{"compound": "VTa2NbC4", "space_group": "R3m, #160", "system": "(11-20) face, film 6.2 angstroms in thickness", "method": "r2SCAN", "calculated E_g [eV]": 0.0}
{"compound": "TeSe2", "space_group": "R-3m", "method": "HSE06+D3", "calculated E_g [eV]": 0.5}
{"compound": "Hf2MnIn", "space_group": "P4/mmm, #123", "system": "(110) face, film 8.9 angstroms in thickness", "method": "PBEsol", "calculated E_g [eV]": 0.0}
{"compound": "In3Ga2P4Sb", "space_group": "Cm, #8", "method": "r²SCAN+D3(BJ)-ATM", "calculated E_g [eV]": 0.7}
{"compound": "Sn3Se4", "space_group": "R-3m, #166", "system": "atomically thin sheet, 2 ML", "method": "HSE12s", "calculated E_g [eV]": 0.0}
{"compound": "LaAuGe", "space_group": "P6_3/mmc, #194", "method": "r2SCAN", "calculated E_g [eV]": 0.0}
{"compound": "TaGe", "space_group": "P2_13, #198", "system": "(001) face, film 5.1 angstroms in thickness", "method": "r²SCAN+SOC", "calculated E_g [eV]": 0.0}
{"compound": "IrIn2O6", "space_group": "P42/mnm", "system": "(001) surface, 14.7 Å film", "method": "HSE06", "remark": "doubtful", "calculated E_g [eV]": 0.7}